Q: What does LDA + Landauer transport give for the Co-decorated Σ5(001) twist GB in fcc-Cu (solute in place of Cu, solute density per area 3.13 nm⁻²) (remark: the same calculation in r2SCAN missed its lab check on pure metals' clean boundaries; the functionals differ widely on the added resistance; what a magnetic solute adds depends strongly on the functional; may not be converged)?
A: The spin-up channel area-specific resistance is 0.354 fΩ m² and the spin-resolved specific resistance (spin down) is 1.45 fΩ m².

Task: estimate the r2SCAN on r2SCAN+rVV10 geometries result for an F atom (bonded to 2 Al of the surface; one of 2 alike) of the adsorbed product of the step WF5* → WF4* + F* (earlier: WF6 dissociates at its bond to F) on bare Al(111) (coverage 0.91 per nm²) (remark: not fully relaxed in its magnetic state; may be in another magnetic state; the product may have lower forms).
Answer: ground-state Bader charge of F -0.97 e, Bader atomic charge q(F) in the core-hole final state, hole charge counted -0.17 e, Bader electrons gained by the adsorbate upon core-hole creation (overestimates the charge transfer) 0.29 and spread of the F 1s initial-state shifts across like atoms (highest minus lowest) 0.26 eV

Task: estimate the RPBE//rev-vdW-DF2 result for Al(CH₃CH(CH₂)CH₃)2F on Al-terminated NiAl(100) (remark: the same calculation in rev-vdW-DF2 missed its lab check; some starts fell apart, so it may be short-lived).
Answer: E_ad (negative = bound) -0.95 eV and formation energy relative to Al(s), CH₄(g), HF(g) and H₂(g) 4.09 eV

Q: What does r2SCAN+rVV10 give for the band of the O-H stretch of weakly hydrogen-bonded OH bonded to two Al (the lower in wavenumber of 2 such; one mode per cell) at the reacting site after the step O-SiMe3* + Al2Me6 → O-Al2Me5* + SiMe4 (earlier: SiMe3(NMe2) binds at O-H and loses NMe2 as HNMe2) on OH-terminated α-Al₂O₃(0001) with 15.3 bridging OH nm⁻² (cell area 1.4 nm²) (remark: the product may have lower forms)?
A: The mean length of the bonds involved in the stretch is 0.961 Å, the axial component of the bond's Cartesian interatomic force constant is 49.1 eV/Å² and the H···C hydrogen bond distance is 2.46 Å.

Task: estimate the HSE06 on r2SCAN geometries result for Sn_i in amorphous InGaZnO₄ (q = +4, cell-to-cell mean) (remark: not checked against measurements; a learned potential made the glass; a lower path may be missing).
Answer: activation barrier for moving 10 Å from the ground-state site 3.42 eV

Q: What does r2SCAN give for Sb at the Σ5 (001) twist grain boundary in bcc Mo (substituting for Mo 0.4 Å from the boundary plane, one solute atom per 0.99 nm²) (remark: this method missed its lab check)?
A: The segregation energy ΔE_seg from a bulk Mo substitutional site (negative if bound) is -0.82 eV.

Q: What does r2SCAN give for (La, Nb) co-doped monoclinic HfO₂ (P21/c) with 6.25% La and 6.25% Nb on the cation sites (in-plane cell vectors of the polar phase's (001) plane scaled by -2% biaxial strain, own orientation of lowest energy, one special quasi-random Hf₂₈La₂Nb₂O₆₄ cell) (remark: not checked against measurements)?
A: The relative energy (polar Pca2_1 film = 0) is -30.2 meV per formula unit.

Task: estimate the DD-PBE0 on HSE06 geometries result for the Nb_Sn–V_Sn pair in rutile tin dioxide (charge -2, spin 1/2, about C1 symmetry, nucleus: Nb with 6 O at 1.80 to 2.17 Å, part of the defect, 5.02 Å from the atom with the most spin).
Answer: ∫(ρ↑ − ρ↓) dV over the atom's Voronoi cell 0.000 electrons

Task: estimate the LC-ωPBE-D3(BJ)/SMD//B3LYP-D4 with no outer waters result for the complexation equilibrium [In(C₂H₄NO₂)₂(H₂O)₂]⁺ + C₂H₄NO₂⁻ ⇄ [In(C₂H₄NO₂)₃] + 2 H₂O in water (ligand, in any protonation state: glycinate) (remark: the same calculation in ωB97M-V/SMD missed its lab check; the method's mean absolute error on like measurements is 10.4 log units).
Answer: log10 of the association constant at 25 °C 16.2

Q: What does LC-ωPBE + transition-state theory with a kT/h prefactor give for a Ge dangling bond (backed by three Si) near the interface of SiO2 on relaxed Si0.75Ge0.25(001) (0.5 Å into the Si0.75Ge0.25 from interface 2, total charge 0, reaction: Ge• + NH3 → Ge-NH2 + H) (remark: one path at one site in one model; the bonds that change differ from those named; the released atom ends up bonded, not free; an end point may not be fully relaxed; the products have a lower arrangement; not checked against measurements)?
A: The log10 of the reverse-reaction rate per second with zero-point vibrational energy correction, 125 °C is 6.8 and the log10 of the reverse-reaction rate per second with zero-point vibrational energy correction, 400 °C is 9.6.

Task: estimate the r2SCAN result for an O atom (bonded to 2 Ga and 1 Zn; 2.43 Å from the defect) at an O vacancy with one H 2.2 Å away (charge -1; as H on metal; the missing O was bonded to 2 Ga and 1 Zn; the metals nearest to the vacant site are Ga at 1.4 Å, Ga at 1.6 Å, Zn at 2.4 Å, Ga at 2.7 Å and Zn at 3.1 Å) in amorphous gallium-zinc oxide (5:1 Ga:Zn) (remark: such values missed their lab check; a learned potential made the glass; metals trap two of the electrons).
Answer: ¹⁷O quadrupole coupling C_Q (eQV_zz/h) 5.83 MHz and electric-field-gradient (EFG) asymmetry η 0.50

Q: What does r2SCAN on HSE06 geometries give for the Si_Ge–V_Ge pair in rutile germanium dioxide (space group No. 136) (charge -3, spin 1/2, about C1 symmetry, nucleus: O with 1 Si at 1.80 Å and 1 Ge at 1.93 Å, with the most spin)?
A: The ∫(ρ↑ − ρ↓) dV over the atom's Voronoi cell is 0.777 electrons.

Task: estimate the r2SCAN ΔSCF on r2SCAN+rVV10 geometries result for an Al atom (bonded to 2 C and Cl, and to O of the surface) of intact adsorbed AlMe2Cl on bare monoclinic ZrO2(-111) (coverage 0.75 per nm²) (remark: its lab check passed, but had no case like this; its calibration, in a metal, may not carry over).
Answer: E_B(Al 2p3/2) (adsorbate-free surface E_vac = 0, calibrated to one experimental line) 78.23 eV

Q: What does binary-encounter-Bethe (BEB) theory on Hartree-Fock orbitals with an ωB97M-V threshold give for gaseous Zr(SiH3)(NMe2)3 (name: tris(dimethylamido)(silyl)zirconium) (remark: not checked against measurements)?
A: The electron-impact total ionization cross section (TICS) at 70 eV is 31.7 Å², the electron-impact total ionization cross section (TICS) at 100 eV is 30.7 Å², the electron-impact total ionization cross section (TICS) at 200 eV is 24.2 Å², the electron-impact total ionization cross section (TICS) at 500 eV is 14.1 Å² and the electron-impact total ionization cross section (TICS) at 1000 eV is 8.54 Å².

Task: estimate the HSE06 result for O_i near the interfaces of HfO₂ with a SiO₂ interlayer on Si(110) (0.9 Å into the amorphous SiO2 from interface 3, the second interface of SiO2 with HfO2, bonded to 1 Hf + 1 O + 1 Si at charge 0, bonded to 1 Hf + 1 Si at charge -2) (remark: one site in one model; one charge is only metastable; includes a wider rearrangement of the stack; not converged with the cell's size; this method missed its lab check).
Answer: thermodynamic charge-state transition energy (0/-2) from the top of the silicon valence band -0.18 eV, (0/-2) charge transition level below the CBM of Si 1.31 eV, (0/-2) charge transition level above the a-HfO₂ VBM 2.41 eV, trap depth below the conduction band of amorphous HfO₂, 0/-2 transition 3.15 eV, (0/-2) charge transition level above the a-SiO₂ VBM 3.12 eV and trap depth below the conduction band of amorphous SiO₂, 0/-2 transition 4.36 eV

Q: What does r2SCAN ΔSCF give for Ge on La's site next to interstitial H in hexagonal La2O3 (space group P-3m1) (charge +2, atom: Ge with 4 O at 1.77 to 1.80 Å, part of the defect) (remark: such values missed their lab check)?
A: The ΔE_B(Ge 2p) relative to Ge_La (q = +1) is 0.10 eV, the initial-state contribution to the Ge 2p core-level shift relative to substitutional Ge on the La site in charge state +1 is 0.10 eV and the final-state component of the Ge 2p CLS (vs. Ge_La with q = +1) is 0.00 eV.

Task: estimate the r2SCAN with half a core hole result for an O atom (neighbours Ga at 1.88 Å (which has 5 O), In at 2.06 Å (6 O), In at 2.17 Å (6 O); 3.12 Å from the defect) at an O vacancy (charge 0; the missing O was bonded to 3 Ga; nearest metals Ga at 1.5 Å, Ga at 1.5 Å, Ga at 2.4 Å, Ga at 3.0 Å and Ga at 3.0 Å) in amorphous indium-gallium oxide (1:2 In:Ga) (remark: such values missed their lab check; a learned potential made the glass).
Answer: change in oxygen K-edge X-ray absorption onset energy from that of the same atom without the defect -0.61 eV and O K-edge NEXAFS centroid shift referenced to the same atom without the defect 0.22 eV

Q: What does HSE06 give for Al on Si's site near the interface of SiO2 on the polar faces of Al0.25Ga0.75N (1.7 Å into the amorphous SiO2 from interface 1, the metal face, (0001), of Al0.25Ga0.75N against SiO2, at a site bonded to 4 O) (remark: one site in one model)?
A: The total spin moment in charge state -1 is 0.00 μ_B, the shortest bond distance from the Al atom, to a neighbouring O, charge state -1 is 1.723 Å and the intrinsic atomic orbital (IAO) partial charge of Al in charge state -1 is 1.35 e.

Q: What does LDA give for B3-type GaN with cation-site occupancies of 16.7% Zn and 16.7% Sn (stress-free, Ga₃₂Zn₈Sn₈N₄₈ SQS supercell, one configuration) (remark: not checked against measurements)?
A: The a-axis lattice parameter is 4.541 Å.

Task: estimate the LAK on r2SCAN geometries result for an O atom (bonded to 1 In, 2 Ga and 1 Zn; 3.11 Å from the defect) at an O vacancy (charge 0; the missing O was bonded to 2 Ga and 1 Zn; nearest metals Ga at 1.5 Å, Ga at 1.6 Å, Zn at 2.4 Å, Ga at 3.3 Å and Zn at 3.5 Å) in amorphous phase of In-Ga-Zn-O with 1:3:6 cation stoichiometry (remark: such values missed their lab check; a learned potential made the glass).
Answer: ¹⁷O quadrupole coupling C_Q (eQV_zz/h) -2.57 MHz

Q: What does r2SCAN give for P on Si's site next to Sn on Si's site in alpha-quartz SiO2 (space group P3221) (net spin 0 μB at charge +1 and 1 μB at charge 0) (remark: this method missed its lab check)?
A: The (+1/0) charge transition level above the VBM is 3.89 eV and the (+1/0) charge transition level below the CBM is 2.71 eV.

Q: What does r2SCAN give for He bound to the N vacancy in dititanium nitride (Ti₂N) (space group No. 136) (He coordinated by 4 Ti)?
A: The energy quantum of the softest of the three localised helium vibrations with the host held fixed is 46 meV, the He LVM energy (middle of 3 modes, fixed host) is 52 meV and the highest vibrational mode energy ħω of He (host atoms fixed) is 70 meV.

Q: What does G0W0@ωB97X-D3(BJ)//ωB97X-D3(BJ) give for gaseous NI2 (name: nitrogen diiodide) (remark: not checked against measurements)?
A: The negative of the energy of occupied level 7 relative to vacuum, counted from the highest, degenerate levels grouped is 12.7 eV, the negative of the energy of occupied level 8 relative to vacuum, counted from the highest, degenerate levels grouped is 13.1 eV, the negative of the energy of occupied level 9 relative to vacuum, counted from the highest, degenerate levels grouped is 13.4 eV, the negative of the energy of occupied level 10 relative to vacuum, counted from the highest, degenerate levels grouped is 13.7 eV, the negative of the energy of occupied level 11 relative to vacuum, counted from the highest, degenerate levels grouped is 14.1 eV and the negative of the energy of occupied level 12 relative to vacuum, counted from the highest, degenerate levels grouped is 19.3 eV.

Q: What does r2SCAN+rVV10 on r2SCAN geometries give for cleavage on the (111) plane of PbSe (space group Fm-3m) (with a stepped cut in a cell of 4.37 × 7.57 Å) (remark: not checked against measurements; may depend on the slab's thickness)?
A: The relaxed work of separation W_sep for the lowest-energy structure found with r2SCAN (both surfaces combined) is 1.053 J/m2.